Calculated properties

Task: estimate the DFT (r2SCAN) result for a Ga atom (bonded to 5 O; 2.59 Å from the defect) at interstitial H (charge -1; as a hydroxyl; nearest metals Zn at 2.5 Å, Ga at 2.6 Å, In at 2.7 Å, Zn at 2.8 Å and Ga at 3.0 Å) in low-density amorphous InGaZnO4 (5.53 g/cm³) (remark: such values missed their lab check; a learned potential made the glass; the structure isn't a minimum in HSE06; metals trap two of the electrons, and in HSE06 such forms are almost never as stable as charge +1; includes a lasting rearrangement of the glass).
Answer: quadrupole coupling C_Q of ⁷¹Ga -18.5 MHz and field-gradient asymmetry η 0.24